{"formula": "Cr4GaSiC2", "sg": "P-6m2", "xc": "LDA", "density of states N(E) averaged over approximately E_F ± 0.2 eV [states/eV per atom]": 0.836}